{"compound": "AlAuC2Nb4", "space_group": "P-6m2", "system": "(11-20) face, 7.8 Å slab", "method": "HSE06", "work function Φ [eV]": 3.64}
{"compound": "La3RuTe", "space_group": "C2/m", "system": "(0 1 0) face, 6.5 Å slab", "method": "r2SCAN", "work function Φ [eV]": 2.71}
{"compound": "PSeYZr", "space_group": "R3m", "system": "(11-20) face, 7.5 Å slab", "method": "PBEsol", "work function Φ [eV]": 3.34}
{"compound": "Al2BaSr", "space_group": "Cmcm", "system": "(1 1 0) face, 8.8 Å slab", "method": "PBEsol", "work function Φ [eV]": 2.76}
{"compound": "Sb3Se4", "space_group": "R-3m", "system": "freestanding sheet, 1 ML", "method": "MS0", "remark": "doubtful", "work function Φ [eV]": 4.55}
{"compound": "LaSeSn", "space_group": "P4/nmm", "system": "(1 0 0) face, 8.4 Å slab", "method": "r²SCAN+SOC", "work function Φ [eV]": 4.11}
{"compound": "Pd2Ta", "space_group": "Immm", "system": "(0 1 0) face, 5.8 Å slab", "method": "PBEsol", "work function Φ [eV]": 4.54}
{"compound": "CoP2SrV", "space_group": "I-4m2", "system": "(1 0 0) face, 3.8 Å slab", "method": "r2SCAN", "remark": "doubtful", "work function Φ [eV]": 4.06}
{"compound": "Au4Cu3", "space_group": "I4/mmm", "system": "(1 0 0) face, 4.4 Å slab", "method": "HSE06", "work function Φ [eV]": 4.55}
{"compound": "CuRh5", "space_group": "P4/mmm", "system": "(1 1 0) face, 7.6 Å slab", "method": "MGGAC", "work function Φ [eV]": 5.11}
{"compound": "Ag2Al2Sr", "space_group": "I4/mmm", "system": "(1 0 0) face, 6.5 Å slab", "method": "HISS", "work function Φ [eV]": 3.32}
{"compound": "Cr8N", "space_group": "P4_2/mnm", "system": "(1 0 0) face, 12.4 Å slab", "method": "HSE12", "work function Φ [eV]": 4.72}
{"compound": "Zr3PtNi2Zn3", "space_group": "P-62m", "system": "(10-10) surface, 6.0 Å film", "method": "PBEsol", "work function Φ [eV]": 3.65}
{"compound": "Ag3AuIn", "space_group": "R3m", "system": "(11-20) face, 8.9 Å slab", "method": "HSE06", "work function Φ [eV]": 4.08}
{"compound": "La2NiGaSi2", "space_group": "Imm2", "system": "(100) surface, 4.1 Å film", "method": "AM05", "work function Φ [eV]": 2.07}
{"compound": "AlCu7", "space_group": "R-3m", "system": "(11-20) face, 3.9 Å slab", "method": "r2SCAN", "work function Φ [eV]": 4.50}
{"compound": "AgCu8", "space_group": "R-3", "system": "(0001) surface, 12.5 Å film", "method": "r²SCAN+D4", "work function Φ [eV]": 4.76}
{"compound": "AlTi2Zn", "space_group": "P4/mmm", "system": "(1 1 0) face, 9.9 Å slab", "method": "HSE06", "work function Φ [eV]": 4.05}
{"compound": "NiRu4", "space_group": "Immm", "system": "(0 1 0) face, 3.7 Å slab", "method": "r²SCAN+rVV10", "work function Φ [eV]": 4.93}
{"compound": "Pd2RhSn3Y3", "space_group": "P-62m", "system": "(10-10) face, 13.0 Å slab", "method": "r²SCAN+SOC", "work function Φ [eV]": 3.19}
{"compound": "Al2H2Sr", "space_group": "P-3m1", "system": "(11-20) face, 13.5 Å slab", "method": "r2SCAN", "work function Φ [eV]": 3.83}
{"compound": "HfRuPtSi2", "space_group": "I-4m2", "system": "(100) surface, 3.9 Å film", "method": "r2SCAN", "work function Φ [eV]": 4.62}
{"compound": "ClZr", "space_group": "P-3m1", "system": "freestanding sheet, 3-layer", "method": "HSE06+D3(BJ)", "work function Φ [eV]": 4.43}
{"compound": "Ag6Al", "system": "(101) slab, parent-cubic {771} orientation, thickness of about 9 Å, with replacement of the outermost silver by gold", "method": "HISS", "work function Φ [eV]": 4.28}
{"compound": "AsTeY", "space_group": "Pnma", "system": "(0 0 1) face, 6.0 Å slab", "method": "LDA", "work function Φ [eV]": 4.55}
{"compound": "Pt5Ta", "space_group": "Cmmm", "system": "(0 1 0) face, 11.8 Å slab", "method": "EV93", "work function Φ [eV]": 4.24}
{"compound": "Al3Sc5", "space_group": "P4/mmm", "system": "(1 1 0) face, 4.4 Å slab", "method": "LDA", "work function Φ [eV]": 2.93}
{"compound": "AuCu2Rh", "space_group": "P4/mmm", "system": "(1 1 0) face, 7.8 Å slab", "method": "LDA", "work function Φ [eV]": 5.22}
{"compound": "Al2AuZr", "system": "(001) slab, thickness t ≈ 13 Å (ordered-cell indices), In substitution at the outermost Al sites", "method": "TM", "work function Φ [eV]": 4.10}
{"compound": "Cu4Mo", "space_group": "I4/mmm", "system": "(1 1 0) face, 3.6 Å slab", "method": "SG4", "work function Φ [eV]": 4.48}
{"compound": "Ti3W4", "space_group": "R-3m", "system": "(0001) face, 19.0 Å slab", "method": "PBEsol", "work function Φ [eV]": 4.59}
{"compound": "Hf3Se2", "system": "neutral V_Hf center (10-fold site) in a sheet, simulation box of 20 atoms", "method": "N12", "work function Φ [eV]": 3.89}